| crystal | space group | system | method | N(E) within ~0.4 eV of E_F [states/eV per atom] |
|---|---|---|---|---|
| Rh4PtGa5 | P4/mmm | neutral Pt vacancy, 40-atom cell | PBEsol | 0.355 |
| PtNi3Si5 | P3m1 | neutral Ni vacancy (next to 1 Pt and 7 Si), supercell size: 36 atoms | r2SCAN-L | 0.315 |